Computed values

According to r²SCAN, an In atom (bonded to 6 O; 4.00 Å from the defect) at an O vacancy (charge 0; the missing O was bonded to 3 In and 1 Zn; nearest metals In at 1.7 Å, In at 2.1 Å, Zn at 2.3 Å, In at 2.4 Å and Zn at 3.3 Å) in a-In–Ga–Zn–O with cation ratio In:Ga:Zn = 4:1:1 (remark: such values missed their lab check, which had only other elements; a learned potential made the glass; it may ionize in a larger cell) has a ¹¹⁵In nuclear quadrupole coupling constant (C_Q) of 207 MHz and an asymmetry η_Q of the quadrupole coupling tensor of 0.80. According to HSE06 on r2SCAN geometries, an In atom (bonded to 5 O; 3.19 Å from the defect) at an O vacancy (charge +2; the missing O was bonded to 2 In and 1 Ga; nearest metals In at 2.3 Å, In at 2.5 Å, Ga at 3.0 Å, In at 3.2 Å and Ga at 3.4 Å) in amorphous InGaZnO4 (remark: such values missed their lab check, which had only other elements; a learned potential made the glass) has a ¹¹⁵In nuclear quadrupole coupling constant (C_Q) of -240 MHz. At the LAK on r2SCAN geometries level, an In atom (bonded to 6 O; 3.81 Å from the defect) at interstitial H (charge -1; as a hydroxyl; nearest metals In at 2.6 Å, In at 2.6 Å, Zn at 2.7 Å, In at 2.7 Å and In at 2.9 Å) in amorphous In-Zn oxide (In:Zn = 1:1) (remark: such values missed their lab check, which had only other elements; a learned potential made the glass; it may ionize in a larger cell; metals trap two of the electrons, and in HSE06 such forms are almost never as stable as charge +1) shows a ¹¹⁵In nuclear quadrupole coupling constant (C_Q) of 127 MHz. According to LAK on r2SCAN geometries, an In atom (bonded to 5 O; to 6 O without the defect; 2.72 Å from the defect) at an O vacancy holding two H (charge +2; as one H on metal and a hydroxyl; the missing O was bonded to 3 In; nearest metals In at 1.8 Å, In at 2.5 Å, In at 2.7 Å, Zn at 3.3 Å and In at 3.5 Å) in a-In–Ga–Zn–O with cation ratio In:Ga:Zn = 3:1:1 (remark: such values missed their lab check, which had only other elements; a learned potential made the glass) has a ¹¹⁵In nuclear quadrupole coupling constant (C_Q) of 354 MHz. At the r²SCAN level, an In atom (bonded to 6 O; 2.57 Å from the defect) at interstitial H (charge +1; as a hydroxyl; nearest metals In at 2.6 Å, In at 2.6 Å, In at 2.7 Å, In at 3.1 Å and In at 3.3 Å) in amorphous In2O3 (remark: such values missed their lab check, which had only other elements; a learned potential made the glass; the sign means little, as η is near 1) shows a ¹¹⁵In nuclear quadrupole coupling constant (C_Q) of -137 MHz and an asymmetry η_Q of the quadrupole coupling tensor of 0.98. According to r2SCAN with semicore states, an In atom (bonded to 6 O at 2.10 to 2.50 Å) in amorphous In-Ga-Zn oxide (In:Ga:Zn = 2:1:1) (defect-free, quenched sample 7) (remark: such values missed their lab check, which had only other elements; a learned potential made the glass) has a ¹¹⁵In nuclear quadrupole coupling constant (C_Q) of 274 MHz.